Calculated properties

rhombohedral AlB$_6$Sb$_7$ [R3, #146]
functional: vdW-DF-C09
theoretical band gap: 0.8 eV

monoclinic CCl$_3$F$_3$Si [C2/m, #12]
functional: HSE06+D3
m$_e$*: 1.32 m_e